Computed values

CsKAgAs [Ama2]
functional: hybrid DFT (HSE06)
bulk elastic modulus: 18 GPa